{"formula": "ZrHfS4", "sg": "P-1", "xc": "HSE06", "remark": "doubtful: it includes the strain energy of another functional's geometry", "energy measured from that of the C2/m ordering with an unlike-pair fraction of 33% [meV atom⁻¹]": -0.047}